crystal & symmetry & theory & remark & result \\
\hline
HfZrPd$_{4}$Zn$_{2}$ & P4/mmm, #123 & r²SCAN & - & shear modulus 28.3 GPa; Young's modulus 80.1 GPa; Poisson ratio 0.42; density 10.6 g/cm³; hydrostatic bulk modulus 160 GPa; universal anisotropy index 2.1 \\
LaCo$_{6}$Ge$_{6}$ & P6/mmm, #191 & r²SCAN & - & reflectance (450 nm) 46 %; reflectance (550 nm) 50 %; reflectance (633 nm) 51 %; reflectance (650 nm) 52 % \\
C$_{12}$H$_{8}$Br$_{2}$N$_{4}$Ni & Pnnm, #58 & r2SCAN+rVV10 & - & theoretical band gap 1.8 eV \\
K2Co(C2O4)2·6H2O & P21/c & r2SCAN+U+rVV10 & - & mean Bader basin volume (K) 19.7 Å³; mean Bader basin volume (Co) 9.5 Å³; mean Bader basin volume (H) 1.8 Å³; mean Bader basin volume (C) 4.4 Å³; mean Bader basin volume (O) 16.9 Å³ \\
YRuSn$_{2}$ & Cmcm, #63 & r²SCAN & - & nearest neighbours (Ru–Sn) 2.72 Å; nearest neighbours (Y–Ru) 3.02 Å \\
La$_{4}$Mo$_{2}$O$_{11}$ & P4$_{2}$/n, #86 & r2SCAN+U & - & magnetic moment 0.0 μB per atom \\
NaFe2Mo2O8(OH)·H2O & Cm & r2SCAN+U shifted to the HSE06 gap & - & theoretical onset above band gap 0.15 eV; onset of direct absorption at 10 per μm 4.15 eV; direct absorption at 589 nm 0.00 per μm; efficiency of an ideal solar cell 0.5 μm thick by direct absorption 4.9 % \\
titanium nitride fluoride (TiNF) & Pmmn, #59 & r2SCAN+rVV10 & - & bulk over shear modulus 1.43; longitudinal sound speed 6.44 km/s; transverse sound speed 3.87 km/s; mean sound speed 4.28 km/s; Debye temperature 567 K; minimum lattice thermal conductivity 1.6 W/(m K) \\
Ca$_{4}$Cu$_{3}$In & Pmm2, #25 & r²SCAN & - & mean Bader basin volume (Ca) 16.6 Å³; mean Bader basin volume (Cu) 32.3 Å³; mean Bader basin volume (In) 40.8 Å³ \\
double perovskite La$_{2}$CuIrO$_{6}$ & P$\bar{1}$, #2 & r²SCAN & - & volume 13 Å³ per atom \\
Cu2TaSe4 & P-42m & r2SCAN+rVV10 & metallic, and in good metals electrons carry most of the heat & bulk over shear modulus 1.93; longitudinal sound speed 2.69 km/s; transverse sound speed 1.49 km/s; mean sound speed 1.66 km/s; Debye temperature 171 K; minimum lattice thermal conductivity 0.38 W/(m K) \\
YAm$_{2}$O$_{6}$ & Immm, #71 & r²SCAN & - & states at the Fermi level 0.44 per eV per atom \\
ZnSnAsP & Cc, #9 & r²SCAN & - & electron effective mass 0.07 electron masses \\
Bi8S3 & R-3m & r2SCAN+rVV10 & - & nearest neighbours (Bi–S) 2.81 Å; nearest neighbours (Bi–Bi) 3.01 Å \\
PdZr2S4 & Cm & r²SCAN & - & volume 21 Å³ per atom \\
MoMn$_{4}$Ir & F$\bar{4}$3m, #216 & r²SCAN & - & permittivity at 633 nm (ε1) -0.90; permittivity at 633 nm (ε2) 39 \\